First-principles data

Within HSE06 hybrid DFT, Zr3ZnN in No. 47 is found to have a formation energy of -0.8 eV/atom. Within DFT (PBEsol), LiMgPdSn-type CoFeCrGe is found to have a formation energy of -0.1 eV/atom. Within GAM, Tl3AsO4 in P63 (remark: doubtful: it includes the strain energy of another functional's geometry) is found to have a formation energy of -1.0 eV/atom. MgSrSbH in No. 156 was studied in r2SCAN meta-GGA, where its formation energy equals -0.8 eV/atom. Within MACE-MPA-0 (machine-learned potential), BaCaBiSbO6 in R3 is found to have a formation energy of -2.2 eV/atom. Within DFT-LDA, NaAlGe in F-43m is found to have a formation energy of -0.1 eV/atom. CuAu2Sc3 in No. 123 was studied in HSE06 hybrid DFT (remark: doubtful: it includes the strain energy of another functional's geometry), where its formation energy equals -0.7 eV/atom. ZrCo2Ge2 in No. 139 was studied in r2SCAN+rVV10, where its formation energy equals -0.5 eV/atom. Within PET-OMat-S (machine-learned potential), Mo3CrZrHf in No. 160 is found to have a formation energy of -0.1 eV/atom. Within vdW-DF-cx, Al2ZrSi2 in No. 164 (remark: doubtful: it includes the strain energy of another functional's geometry) is found to have a formation energy of -0.2 eV/atom. Sn2SSeTe2 in P3m1 was studied in r2SCAN+rVV10 (remark: doubtful: it relaxed to a cell whose proportions differ from the given one's by over 8%), where its formation energy equals -0.3 eV/atom. NbBTe in No. 166 was studied in r2SCAN+D3(BJ)-ATM, where its formation energy equals -0.6 eV/atom.